First-principles data

Calculations on MnIr₃(112̄0) (P6̄m2, #187) (8.0 Å thin film) with GGA-PBEsol (remark: doubtful) yield a magnetization M of 0.32 μ_B/atom.